Computed values

Si0.5Ge0.5(100)-2×1 with one H saturating the dangling bond of each dimer atom, etch step (*Si)GeH3 → *SiH + GeH2(g) (GeH2 leaving; once the site has reacted with 2 H2), Ge center with initial d(Ge–H) = 1.53, 1.53, 1.54 Å and d(Ge–Si) = 2.40 Å, breaking both the 1.53 and 2.40 Å bonds, cell area 1.22 nm² | r2SCAN+rVV10 (remark: one random arrangement of the alloy; the saddle covers only part of the step) | ZPVE correction to the barrier height -0.08 eV
H abstraction from adsorbed AlH2Cp, giving adsorbed AlHCp and adsorbed H, on Al/Ir-terminated IrAl(110) | harmonic transition-state theory on rev-vdW-DF2 (remark: this method missed its lab check on barriers; an adsorbate's ring lies on the surface, and has nearly left its metal; the saddle has no imaginary mode on a rigid slab) | log₁₀(k_−1/s⁻¹), reverse step, per site with θ = 1 for each reacting adsorbate, T = 300 °C 10.7
gas-phase dissociative electron attachment e⁻ + Mn(EtCp)(OH) → Mn(EtCp)⁻ + OH | B2GP-PLYP-D3(BJ)//ωB97X-D3(BJ) (remark: not checked against measurements) | thermochemical threshold Eth(0 K) 3.38 eV
O vacancy near the interface of HfO2/SiO2 on Si(001) (model 2), located 2.6 Å into the amorphous SiO2 film from interface 1, the upper (001) silicon surface | r2SCAN (remark: one site in one model; shallow levels aren't counted) | stable charge state throughout the Si band gap 0.00 e